GGA-PBEsol run on rock-salt VC [Fm-3m], neutral V vacancy, 32-atom cell, V-rich finished: formation energy = 5.07 eV
GGA-PBEsol run on GeO₈SiZr₂ [I4̄], neutral Zr vacancy defect (VZr) (site 2 of 2), 24-atom simulation cell, with respect to the elemental phases finished: formation energy = 16.73 eV
r²SCAN run on Al₄CuPt [I422], neutral Cu vacancy defect (VCu), 24-atom simulation cell, with respect to the elemental phases (remark: doubtful: it includes the strain energy of another functional's geometry) finished: formation energy = 1.02 eV
GGA-PBEsol run on Na2AuSn [F-43m], neutral Au vacancy, 32-atom cell, from the pure elements finished: formation energy = 1.49 eV
MACE-MPA-0 (machine-learned potential) run on C₂NbTa [R3̄m], neutral Ta vacancy defect (VTa), 28-atom simulation cell, with respect to the elemental phases finished: formation energy = 4.27 eV
GGA-PBEsol run on chalcopyrite As₂SiZn, neutral antisite Zn on the Si sublattice (ZnSi), biaxially strained by -1% in the (001) plane (ordered-cell indices), supercell of 32 atoms, chemical potentials of the pure elements finished: formation energy = 0.91 eV
PET-OMat-S (machine-learned potential) run on O₄TaY [P2₁], neutral antisite Ta on the Y sublattice (TaY), 24-atom simulation cell, with respect to the elemental phases finished: formation energy = 4.40 eV
GGA-PBE run on trirutile F₆Li₂Ti, neutral F vacancy defect (VF) (site 2 of 2), 36-atom simulation cell, with respect to the elemental phases finished: formation energy = 4.87 eV
optB88-vdW run on CN₄Ti₂W₃ [P3m1], neutral Ti vacancy defect (VTi) (site 1 of 2), 40-atom simulation cell, with respect to the elemental phases (remark: doubtful: it includes the strain energy of another functional's geometry) finished: formation energy = 2.76 eV
GGA-PBEsol run on NiTi₂ [Fm3̄m], neutral Ti vacancy defect (VTi), Ni-rich limit, 24-atom supercell finished: formation energy = 1.44 eV
AM05 run on Pb2Sn4S3Se3 [Pm], neutral Sn-on-Pb antisite (next to 4 S and 2 Se), 24-atom cell, from the pure elements (remark: doubtful: it includes the strain energy of another functional's geometry) finished: formation energy = 0.19 eV
MACE-MPA-0 (machine-learned potential) run on NaLiNb2O6 [R3], neutral Li-on-Na antisite, 40-atom cell, from the pure elements finished: formation energy = -0.23 eV
r²SCAN run on AlGaN₂ [Cm], neutral Ga vacancy defect (VGa) (site 1 of 3), 36-atom simulation cell, with respect to the elemental phases finished: formation energy = 7.51 eV
r²SCAN run on Ag₂BaO₂ [I4₁/amd], neutral Ag vacancy defect (VAg), 30-atom simulation cell, with respect to the elemental phases finished: formation energy = 1.38 eV
vdW-DF-C09 run on GaIn₂N₃ [Pm], neutral N vacancy defect (VN) (site 4 of 6), 24-atom simulation cell, with respect to the elemental phases (remark: doubtful: it includes the strain energy of another functional's geometry) finished: formation energy = 2.35 eV
GGA-PBE run on OSiZr [P4/nmm], neutral Zr vacancy defect (VZr), 24-atom simulation cell, with respect to the elemental phases (remark: doubtful: it includes the strain energy of another functional's geometry) finished: formation energy = 2.68 eV
SevenNet-l3i5 (machine-learned potential) run on Zn2GeSiN4 [Pc], neutral N vacancy (site 2 of 4), 32-atom cell, from the pure elements finished: formation energy = 3.48 eV
GGA-PBE run on HfO₈Ti₃ [Cmmm], neutral O vacancy defect (VO) (site 1 of 3), 24-atom simulation cell, with respect to the elemental phases (remark: doubtful: it includes the strain energy of another functional's geometry) finished: formation energy = 4.68 eV
GGA-PBE run on GeMg₂O₆Sn [R3], neutral Ge vacancy defect (VGe), 40-atom simulation cell, with respect to the elemental phases finished: formation energy = 10.80 eV
r²SCAN run on Al₃AsP₂ [P3m1], neutral Al vacancy defect (VAl) (next to 4 P), 24-atom simulation cell, with respect to the elemental phases finished: formation energy = 5.22 eV
rVV10 run on GeSeSnTe [Pm], neutral antisite Se on the Ge sublattice (SeGe) (next to 1 Se and 2 Te), 32-atom simulation cell, with respect to the elemental phases finished: formation energy = 1.08 eV
GGA-PBE run on Al₅N₆Sc [R3], neutral Al vacancy defect (VAl) (site 2 of 3), 24-atom simulation cell, with respect to the elemental phases finished: formation energy = 8.69 eV
GGA-PBEsol run on Mg2ZrTiS6 [R3], neutral Mg vacancy (site 2 of 2), 40-atom cell, from the pure elements (remark: doubtful: it includes the strain energy of another functional's geometry) finished: formation energy = 4.90 eV
rSCAN run on Na2H [P-3m1], neutral H interstitial, 27-atom cell, H-rich (remark: doubtful: it includes the strain energy of another functional's geometry) finished: formation energy = -0.14 eV